Simulation summary

compound & symmetry & case & functional & temperature coefficient of the phonon-limited resistivity at 300 K (r2SCAN, with any spin-orbit correction) [% per K] \\
\hline
thorium cobalt carbide ThCoC2 & Amm2 & - & Ziman's formula (on r2SCAN's electron-phonon coupling, with PBEsol's spin-orbit correction) & 0.419 \\
Ba2Ta5O9 & P4/mmm & - & Ziman's formula (on r2SCAN's electron-phonon coupling, with PBEsol's spin-orbit correction) & 0.438 \\
hafnium titanium carbide HfTiC2 & R-3m & - & Ziman's formula (on r2SCAN's electron-phonon coupling, with PBEsol's spin-orbit correction) & 0.518 \\
scandium hafnium nitride ScHf4N5 & I4/m & - & Ziman's formula (on r2SCAN's electron-phonon coupling, with PBEsol's spin-orbit correction) & 0.428 \\
scandium bismuth selenide Sc4Bi3Se & R-3m & spin-orbit: if heavy & Ziman's formula (on r2SCAN's electron-phonon coupling, with PBEsol's spin-orbit correction) & 0.359 \\
fluorite-type PtSn2 & Fm-3m & - & Ziman's formula (on r2SCAN's electron-phonon coupling, with PBEsol's spin-orbit correction) & 0.344 \\
lanthanum lead silicide La2PbSi2 & Cmmm & - & Ziman's formula (on r2SCAN's electron-phonon coupling, with PBEsol's spin-orbit correction) & 0.353 \\
HfNb2C2 & R-3m & spin-orbit: if heavy & Ziman's formula (on r2SCAN's electron-phonon coupling, with PBEsol's spin-orbit correction) & 0.455 \\
Ti-Re compound Ti2Re & P-3m1 & - & Ziman's formula (on r2SCAN's electron-phonon coupling, with PBEsol's spin-orbit correction) & 0.380 \\
Ti5GaSb3 & P63/mcm & - & Ziman's formula (on r2SCAN's electron-phonon coupling, with PBEsol's spin-orbit correction) & 0.375 \\
Lu3HfAs4 & Cmmm & - & Ziman's formula (on r2SCAN's electron-phonon coupling, with PBEsol's spin-orbit correction) & 0.357 \\
Ti-Nb-Bi compound Ti2NbBi & P4/mmm & - & Ziman's formula (on r2SCAN's electron-phonon coupling, with PBEsol's spin-orbit correction) & 0.373 \\
ζ-Fe2N-type tungsten semicarbide & - & - & Ziman's formula (on r2SCAN's electron-phonon coupling, with PBEsol's spin-orbit correction) & 0.380 \\
Y2PPo & R-3m & - & Ziman's formula (on r2SCAN's electron-phonon coupling, with PBEsol's spin-orbit correction) & 0.363 \\
zirconium tantalum nitride ZrTa2N & P4/nmm & - & Ziman's formula (on r2SCAN's electron-phonon coupling, with PBEsol's spin-orbit correction) & 0.370 \\
Ti-Re-Al compound Ti5Re4Al & R-3m & spin-orbit: if heavy & Ziman's formula (on r2SCAN's electron-phonon coupling, with PBEsol's spin-orbit correction) & 0.385 \\